Calculated properties

1. Si0.5Ge0.5(100)-(2×1), with one H on each dimer atom, then modified (added HCl: 3.3 per nm²), recoil ejection of SiCl3 from the surface, kick along the outward normal to the group SiCl3 as a whole, which has 1 Si-Ge bond to the surface and whose Si lies 1.19 Å below the highest atom, 1.22 nm² cell at 0 K: r²SCAN (remark: Bader's method divides the host's own bonds unreliably) Bader charge of the kicked Si (before the kick) 2.15 e, mean Bader charge of the Ge bonded to it (before the kick) 0.15 e
2. Si(100)-(2×1), with one OH and one H on each dimer, and every OH on the same side of the row, then modified (OH replaced by Cl: 3.4 per nm²), recoil ejection of SiCl from the surface, kick along the outward normal to the group SiCl as a whole, which has 3 Si-Si bonds to the surface and whose Si lies 1.95 Å below the highest atom, 1.18 nm² cell at 0 K: r²SCAN (remark: Bader's method divides the host's own bonds unreliably) Bader charge of the kicked Si (before the kick) 0.63 e, mean Bader charge of the Si bonded to it (before the kick) 0.25 e